N₃TiVZr (space group P3m1, #156), substitutional carbon on the nitrogen site (next to 3 Ti and 3 V), 1 in 12 by DFT (PBEsol) => substitution energy 1.41 eV
ordered Hf₁.₅Zr₀.₅N (space group C2/m, #12), substitutional oxygen on the nitrogen site (next to 4 Hf and 2 Zr), 1 in 12 by SevenNet-0 (machine-learned potential) => substitution energy -0.85 eV
AsSbU (space group P4/nmm, #129), substitutional tin on the arsenic site, 1 in 8 by DFT-LDA (remark: doubtful: it includes the strain energy of another functional's geometry) => substitution energy 2.00 eV
ScIn2Al2N5 (space group Imm2), Pb substituting for Al, 1 in 10 by DFT (PBEsol) => substitution energy 4.98 eV
AgCu₂ (space group P3̄m1, #164), substitutional gold on the silver site, 1 in 9 by SG4 (remark: doubtful: it includes the strain energy of another functional's geometry) => substitution energy -0.29 eV
PdIn (space group Pm-3m), Ga substituting for Pd, 1 in 16 by DFT (PBEsol) (remark: doubtful) => substitution energy 1.74 eV
AgAl₄Pd₃Y₂ (space group C222, #21), substitutional indium on the palladium site (4-fold site), 1 in 9 by DFT (PBEsol) => substitution energy 0.91 eV
C₃NbW₂ (space group P6̄m2, #187), substitutional boron on the carbon site (next to 6 W), 1 in 12 by N12 => substitution energy 0.70 eV
Al₃Ba₅Ga₂Sn (space group P6̄m2, #187), substitutional copper on the gallium site, 1 in 6 by DFT (r2SCAN) => substitution energy 1.06 eV
CoNi₆RuSi₈ (space group Pm, #6), substitutional germanium on the silicon site (site 7 of 8), 1 in 16 by DFT (r2SCAN) => substitution energy 0.57 eV
ZrIrIn5 (space group P4/mmm), Hf substituting for Zr, 1 in 4 by MACE-MPA-0 (machine-learned potential) => substitution energy 0.68 eV
C₃Ti₂W₂ (space group R3m, #160), substitutional niobium on the titanium site (3-fold site), 1 in 8 by vdW-DF3-opt1 (remark: doubtful: it includes the strain energy of another functional's geometry) => substitution energy 0.28 eV
BiMgO₃ (space group R3, #146), substitutional calcium on the magnesium site (site 1 of 2), 1 in 8 by DFT (PBEsol) => substitution energy -1.11 eV
HgIn2Se2Te2 (space group C2), Ga substituting for In (site 1 of 2), 1 in 10 by DFT (r2SCAN) => substitution energy 0.09 eV
HfMo₃Nb₂ (space group P4/mmm, #123), substitutional titanium on the niobium site, 1 in 8 by r²SCAN+SOC (remark: doubtful: it includes the strain energy of another functional's geometry) => substitution energy 0.25 eV
Ge₃PtTe₄Y₈ (space group R3̄m, #166), substitutional lanthanum on the yttrium site (next to 3 Ge and 3 Te), 1 in 16 by DFT (r2SCAN) => substitution energy 0.02 eV
Co₃FePt₄ (space group I4/mmm, #139), substitutional copper on the cobalt site (next to 4 Co and 8 Pt), 1 in 12 by DFT (r2SCAN) (remark: doubtful: it includes the strain energy of another functional's geometry) => substitution energy 0.09 eV
Pd7Ge (space group Fm-3m), Ga substituting for Ge, 1 in 4 by DFT (r2SCAN) => substitution energy -0.47 eV
ordered YP₀.₈Sb₀.₂ (space group R3̄m, #166), substitutional carbon on the phosphorus site (site 1 of 2), 1 in 12 by BEEF-vdW (remark: doubtful: it includes the strain energy of another functional's geometry) => substitution energy 3.20 eV
C₂SiTi₂W (space group P6₃/mmc, #194), substitutional antimony on the silicon site, 1 in 8 by r²SCAN+SOC (remark: doubtful: it includes the strain energy of another functional's geometry) => substitution energy 0.62 eV
Hg₃SSe₂ (space group Cm, #8), substitutional zinc on the mercury site (next to 1 S and 3 Se), 1 in 18 by DFT-LDA (remark: doubtful: it includes the strain energy of another functional's geometry) => substitution energy -0.95 eV
auricupride (AuCu₃), substitutional lithium on the copper site, 1 in 24 by DFT (r2SCAN) => substitution energy -0.62 eV
CdS₃Se₃Zn₅ (space group Cm, #8), substitutional boron on the zinc site (site 3 of 5), 1 in 15 by r²SCAN+D4 (remark: doubtful) => substitution energy 3.70 eV
Ag₄Hg₃Se₉Sn₂ (space group P1, #1), substitutional indium on the mercury site (site 1 of 3), 1 in 6 by SOGGA (remark: doubtful: it includes the strain energy of another functional's geometry) => substitution energy -0.59 eV
ScRu2RhGa4 (space group R-3m), Ge substituting for Ga (next to 6 Ga, 3 Rh, 4 Ru and 1 Sc), 1 in 16 by WC (remark: doubtful: it includes the strain energy of another functional's geometry) => substitution energy 0.34 eV
PdPtSb₂ (space group P3̄m1, #164), substitutional tin on the antimony site, 1 in 18 by SevenNet-l3i5 (machine-learned potential) => substitution energy -0.23 eV
CsCl-type RuSi (space group Pm-3m), As substituting for Ru, 1 in 16 by DFT (PBEsol) => substitution energy 4.77 eV
Sc2AlN3 (space group Pmmn), Zr substituting for Sc (site 2 of 2), 1 in 16 by PET-MAD-S 1.6 (machine-learned potential) => substitution energy 0.35 eV
Al₂Co₃Hf (space group P3̄m1, #164), substitutional iridium on the cobalt site (next to 4 Al and 4 Hf), 1 in 18 by DFT-LDA (remark: doubtful: it includes the strain energy of another functional's geometry) => substitution energy -0.47 eV
D019 Ir₃W, substitutional nickel on the iridium site, 1 in 18 by PET-OMat-S (machine-learned potential) => substitution energy 0.47 eV
IrNb (space group Pmma, #51), substitutional gold on the niobium site (site 2 of 2), 1 in 12 by DFT (r2SCAN) => substitution energy 1.24 eV
CuMg₂Sc (space group C2/m, #12), substitutional cadmium on the magnesium site (12-fold site), 1 in 16 by SOGGA (remark: doubtful: it includes the strain energy of another functional's geometry) => substitution energy -0.40 eV